OH-terminated amorphous Al2O3 (7.2 OH nm⁻²), reaction O-H* + HfCl4 → O-HfCl3* + HCl at a full inhibitor layer of ethanol (bound by EtOH + OH* → C2H5O* + H2O; 5.4 per nm²), 1.11 nm² supercell, gas pressure 10 Pa by transition-state theory on rev-vdW-DF2//r2SCAN+rVV10 (remark: not checked against measurements; one patch of a glass that a learned potential made; the slab has a lower form; with estimated vibrations) -> log10 of the forward rate constant from the adsorbed state (s⁻¹) at 250 °C 3.4
gaseous GaF3(thf)⁺, doublet, in loosely held pieces, cation of: trifluoro(tetrahydrofuran)gallium by ωB97X-D3(BJ) -> Hirshfeld partial charge on gallium 0.87 e, minimum Hirshfeld charge on a single F atom -0.28 e, most positive stockholder (Hirshfeld) charge of any F atom -0.24 e, Hirshfeld spin population on the Ga atom 0.00, Hirshfeld spin population on each F atom 0.00